Computed values

compound	space group	case	method	remark	result
non-crystalline In–Ga–Zn oxide with [In]:[Ga]:[Zn] = 3:1:2	-	In atom (bonded to 5 O at 2.04 to 2.26 Å), no defects, quench #4	r2SCAN with semicore states	such values missed their lab check, which had only other elements; a learned potential made the glass; the sign means little, as η is near 1	¹¹⁵In quadrupole coupling C_Q (eQV_zz/h) -238 MHz
monoclinic HfO2	P21/c	Sn on Hf's site, charge -2, no free-carrier scattering, 1e20 defects/cm³, averaged over directions	r2SCAN + T-matrix and Boltzmann transport	this method missed its lab check on dopants that give free carriers; the defect's scattering is probably a little low; the host's anharmonic force constants fit less well than usual	κL at 200 K 16.0 W m⁻¹ K⁻¹; κL at 400 K 8.32 W m⁻¹ K⁻¹; κL at 600 K 5.81 W m⁻¹ K⁻¹
S_Si defect 3.0 Å beneath the Co/Si-terminated (100) surface of CoSi	-	-	RPBE on rescaled rev-vdW-DF2 geometries	the same calculation in rev-vdW-DF2 missed its lab check on pure metals; the clean slab may be magnetic	S-for-Si substitutional energy with μ(S) = E(H₂S, gas) − E(H₂, gas) and μ(Si) = E(solid Si) per atom 2.31 eV
antiparallel BL SnSe₂ in the AbC AcB → AbC BaC sliding transition	-	εxx = εyy = +2%, atomic planes listed from the bottom, A/B/C for anions and a/b/c for cations	optB86b-vdW	the same calculation in r2SCAN+rVV10 missed its lab check; sensitive to the choice of valence shells	shear domain wall width (Frenkel-Kontorova model) 2.67 nm
CO/Al₃Sc(111) with mixed Al/Sc termination	-	-	optB88-vdW//rev-vdW-DF2	the same calculation in rev-vdW-DF2 missed its lab check on binding energies; some starts fell apart, so it may be short-lived	ΔG_ads (harmonic approximation, 200 °C, 10 Pa) -0.07 eV; ΔG_ads (harmonic approximation, 300 °C, 10 Pa) 0.15 eV; ΔG_ads (harmonic approximation, 400 °C, 10 Pa) 0.37 eV
interstitial H in amorphous In-Zn oxide (In:Zn = 1:1)	-	162-atom sample no. 4	HISS	a learned potential made the glass; the activation energy is too high, to judge by measurements; the highest saddle's energy is only estimated; corrected for the glass's own relaxation	Em (long-range, from the deepest site), q = +1 1.47 eV
diamond cubic Si	-	Hᵢ, net charge +1 per defect, number density 1 x 10^20/cm^3, scattering by free charge carriers excluded	PBEsol (partly with r2SCAN force constants) + T-matrix and Boltzmann transport	the same calculation in r2SCAN missed its lab check on dopants that give free carriers; rough, as an atom is too loosely held to be harmonic; rough, as it relaxed to another structure than r2SCAN's; that move may be an artifact of one k-point; rough, as its distortion may be an artifact of one k-point	κph at 300 K for a 20 nm phonon-boundary scattering length 13.2 W m⁻¹ K⁻¹; κph at 300 K for a 100 nm phonon-boundary scattering length 26.5 W m⁻¹ K⁻¹; κph at 300 K for a 1000 nm phonon-boundary scattering length 46.2 W m⁻¹ K⁻¹
*CH₃C(C)CH → *CH₃CC + *CH on the Si-terminated (101̄2) facet of TaSi₂	-	-	r2SCAN+rVV10//rev-vdW-DF2	the same calculation in rev-vdW-DF2 missed its lab check	forward barrier Ea,fwd, referenced to the adsorbed reactant 1.70 eV